Crystal, Symmetry, Case, Method, Result
Al3B4N6As, "R3m, rhombohedral", +0.8% biaxial strain in the (0001) plane, DFT (r2SCAN), electronic density of states near the Fermi level (within about 0.4 eV) 0.049 states/eV per atom; total energy per atom referenced to zero strain 1.700 meV per atom; mean in-plane stress σ_∥ (positive = tensile) 4.151 GPa
NbPd6Cu, "Amm2, orthorhombic", +1% biaxial strain in the (010) plane, hybrid DFT (HSE06), electronic density of states near the Fermi level (within about 0.4 eV) 0.474 states/eV per atom; total energy per atom referenced to zero strain 2.745 meV per atom; mean in-plane stress σ_∥ (positive = tensile) 2.973 GPa
Nb4Ga2BC, P-3m1, -, DFT (r2SCAN), electronic density of states near the Fermi level (within about 0.4 eV) 0.347 states/eV per atom; energy relative to the P-31m ordering 14.46 meV per atom
Co21Ga2B6, Fm-3m, at 4 GPa, DFT (r2SCAN), electronic density of states near the Fermi level (within about 0.4 eV) 0.920 states/eV per atom; spin polarization near the Fermi level -59.87 %; highest spin magnetic moment among all atomic sites 2.027 μB
Zr3PdSi3, C2/m, -, N12, electronic density of states near the Fermi level (within about 0.4 eV) 0.466 states/eV per atom
Ti3Si5C8, "P3m1, trigonal", -, DFT (LDA), electronic density of states near the Fermi level (within about 0.4 eV) 0.463 states/eV per atom; highest spin magnetic moment among all atomic sites 0.000 μB
Fe2Pd8Pt, "C2/m, monoclinic", -, DFT-PBEsol, electronic density of states near the Fermi level (within about 0.4 eV) 0.999 states/eV per atom; spin polarization near the Fermi level -26.09 %; highest spin magnetic moment among all atomic sites 3.200 μB
Zr3As4, "I-43d, cubic", -, DFT (LDA), electronic density of states near the Fermi level (within about 0.4 eV) 0.276 states/eV per atom
Lu4CSeS, "Imma, orthorhombic", -, DFT-PBEsol, electronic density of states near the Fermi level (within about 0.4 eV) 0.475 states/eV per atom
FeZn3O4, Amm2, spins parallel, r²SCAN-L, electronic density of states near the Fermi level (within about 0.4 eV) 0.190 states/eV per atom; spin polarization near the Fermi level -85.10 %; highest spin magnetic moment among all atomic sites 3.552 μB
Ti6O, P-31c, -, r²SCAN-L, electronic density of states near the Fermi level (within about 0.4 eV) 0.821 states/eV per atom
Sc3RhCo2, "I4/mmm, tetragonal", at 3 GPa, BEEF-vdW, electronic density of states near the Fermi level (within about 0.4 eV) 0.479 states/eV per atom; spin polarization near the Fermi level 11.02 %; highest spin magnetic moment among all atomic sites 0.580 μB